{"formula": "IrCl(CO)3/SiH4 thermal ALD process for Ir on Ir(111)", "case": "doses: 10 Pa for 2 s then 100 Pa for 10 s, with 5 s purges", "xc": "a mean-field microkinetic model on RPBE//rev-vdW-DF2 (worse than guessing on published processes)", "remark": "this model missed its lab check; the model has no sink for the precursor's carbon, so any that stays limits growth; some by-products' volatility is assumed; unlimited, CVD-like growth from an endless supply of gas", "net areal density of Ir atoms added per cycle at 300 °C [atoms/nm²]": 45, "net areal density of Ir atoms added per cycle at 400 °C [atoms/nm²]": 720}